Calculated properties

Formula & Symmetry & Functional & Mean atomic volume [A^3/atom] \\
\hline
AuGeAs & R3m & DFT (PBEsol) & 23.9 \\